Computed values

compound; symmetry; system; functional; result
CNTi2; R-3m, no. 166; neutral C vacancy, 28-atom cell, from the pure elements; DFT-LDA; E_form 0.80 eV
ordered In0.25Al0.25Ga0.5Sb; Pmm2, no. 25; -; GGA-PBE; "density 5.040 g/cm3; mean nearest-neighbour (NN) spacing 2.716 Å; a-axis lattice constant 4.471 Å; b-axis length 8.959 Å; c-axis lattice parameter 6.320 Å; average distance d_avg from Ga to the 4 nearest atoms 2.710 Å"